Calculated properties

amorphous InGaZnO4 with 6.9 OH per nm², surface In atom (bonded to 4 O, and to F of the adsorbate; 1.4 Å below the adsorbate-free surface's top heavy atom) beside intact adsorbed SiF4, coverage 0.86 per nm² by PBEsol ΔSCF on r2SCAN+rVV10 geometries (remark: its lab check passed, but had no case like this; one small patch, and a learned potential made the glass; the surface is metastable, as it has a lower form; its calibration, in a metal, may not carry over; a bond of the surface opens) => core-level In 3d5/2 binding energy (from the vacuum level of the adsorbate-free surface, calibrated to one measured line) 449.87 eV
bare (111) surface of cubic bixbyite In2O3, surface In atom (bonded to 5 O, and to O of the adsorbate; 1.3 Å below the adsorbate-free surface's top heavy atom; one of 2 alike) beside reacted MoO2Cl2 (split into ClMoO2 (on In and O) and Cl (on In)), surface coverage 0.56 nm⁻² by r2SCAN ΔSCF on r2SCAN+rVV10 geometries (remark: its lab check passed, but had no case like this; its calibration, in a metal, may not carry over; other products may be lower) => core-level In 3d5/2 binding energy (from the vacuum level of the adsorbate-free surface, calibrated to one measured line) 449.48 eV
OH-terminated α-cristobalite SiO2(101) bearing 4.9 single Si–OH groups per square nanometer, In atom (in C2H6InO3; bonded to 2 O and C, and to 2 O of the surface) of the adsorbed product of the step O-InMe2* + O3 → O-InMe(OOOMe)* (earlier: InMe3 binds at O-H and loses Me as CH4), surface coverage 0.61 nm⁻² by r2SCAN ΔSCF on r2SCAN+rVV10 geometries (remark: its lab check passed, but had no case like this; its calibration, in a metal, may not carry over; the product may have lower forms) => core-level In 3d5/2 binding energy (from the vacuum level of the adsorbate-free surface, calibrated to one measured line) 450.99 eV